[rev-vdW-DF2] CH2C(O)CCHC* on Ir(100): q_ads (Bader) = -0.82 e, ΔΦ upon adsorption (1 adsorbate per 1.19 nm²) = -0.55 eV, maximum harmonic vibrational wavenumber of the adsorbate = 3105 cm^-1
[rev-vdW-DF2] CH2* on F-precovered Rh(111), 11.9 F nm⁻², in-plane cell area 1.01 nm²: q_ads (Bader) = 0.07 e, adsorption-induced work function change = -0.20 eV, maximum harmonic vibrational wavenumber of the adsorbate = 2974 cm^-1
[rev-vdW-DF2] C2H5 adsorbed on Mo(110) precovered with 2.3 (Cp) per nm², 1.75 nm² cell: q_ads (Bader) = -0.55 e, adsorption-induced work function change = -0.05 eV, maximum harmonic vibrational wavenumber of the adsorbate = 3009 cm^-1
[rev-vdW-DF2] C2H5* on O-precovered Ru(0001), 9.8 O nm⁻², in-plane cell area 1.02 nm² (remark: the layer rearranges into a higher form than its reference, and a lower one may exist): q_ads (Bader) = -0.07 e, adsorption-induced work function change = -0.56 eV, maximum harmonic vibrational wavenumber of the adsorbate = 3040 cm^-1